Computed values

- Si(OSiH3)2(CH3)–OSiH3 + H3PO4 (aqueous Si–O cleavage, low-k organosilicate cluster model), 3 additional explicit water molecules, 1 M etchant, associative mechanism: PBE0-D3(BJ)/SMD//B3LYP-D4 (remark: this method missed its lab check) Gibbs free energy of association of the separated reactants into the reactant complex at 25 °C 24.0 kJ/mol, Gibbs free energy of the intermediate (adduct) relative to the separated reactants at 25 °C 87.6 kJ/mol, ΔG‡ of the second TS (Si–O scission with H transfer, 25 °C) measured from the separated reactants 87.5 kJ/mol, product-complex free energy at 25 °C, referenced to the free reactants 17.3 kJ/mol
- 4H-SiC, B_Si-V_C associate, hexagonal C site plus cubic (k) Si site, M(q = 0) = 1 μ_B, M(q = -1) = 0 μ_B: DD-r2SCAN (remark: such values missed their lab check) E_em for electron capture at q = 0 (vertical, if radiative) 0.21 eV, E_abs for electron photoemission to the conduction band from q = -1 (vertical) 1.16 eV, vertical PL energy, valence band hole captured by the defect at q = -1 2.34 eV, vertical photoionisation energy for hole release from charge state 0 3.29 eV
- bare, unpassivated amorphous InGaZnO4, O atom (bonded to Ru, and to Ga of the surface) of intact adsorbed RuO4, at a coverage of 0.86/nm²: HSE06 ΔSCF on r2SCAN+rVV10 geometries (remark: its lab check passed, but had no case like this; one small patch, and a learned potential made the glass; less sure, as electrons probably drifted into a level that the hole pulls down) O 1s core-electron binding energy (CEBE) from the adsorbate-free substrate's vacuum level on a scale anchored to one measured line 536.80 eV, oxygen 1s core-electron binding energy shift (ΔCEBE) from the same level in the substrate 0.76 eV
- Si(100) (2×1) surface with two H per dimer, one on each dimer atom, reaction Si-H* + SiMe3(OMe) → Si-SiMe3* + MeOH (ligand exchange on a hydrogen-ended surface), periodic surface cell, 1.18 nm²: r2SCAN+rVV10 d_Si-Si (new bond, final state) 2.37 Å
- SiBrN(CH3)2* → SiN(CH3)2* + Br* on the Si-terminated (10-11) surface of hexagonal MoSi2: RPBE//rev-vdW-DF2 barrier height from the adsorbed reactant to the transition state 0.37 eV
- amorphous indium gallium zinc oxide with an atomic ratio of In:Ga:Zn = 1:1:4, Zn atom (bonded to 4 O; 3.28 Å from the defect) at interstitial H (charge +1; as a hydroxyl; nearest metals Zn at 2.4 Å, Ga at 2.5 Å, Zn at 2.7 Å, Zn at 2.7 Å and Zn at 2.7 Å): LAK on r2SCAN geometries (remark: such values missed their lab check; a learned potential made the glass; includes a lasting rearrangement of the glass) QCC C_Q for Zn-67 -18.7 MHz
- gas-phase reaction Nb(NtBu)(NMe2)3 → Nb(NtBu)H(NMe2)2 + MeN=CH2: CCSD(T)//PBE0-D3(BJ) (remark: not checked against measurements; the saddle lies below the separated products) ΔH^‡(298 K), single step 171.7 kJ/mol
- gaseous RhClBr, name: bromochlororhodium: B2GP-PLYP-D3(BJ)//ωB97X-D3(BJ) (remark: not checked against measurements) first vertical ionization energy 9.90 eV, VEA 3.42 eV, EA_adiab 3.53 eV, VDE (anion) 3.65 eV